First-principles data

Q: What does r²SCAN give for CsSnI3 (space group Cmmm)?
A: The magnetic moment per atom is 0.00 Bohr magnetons per atom.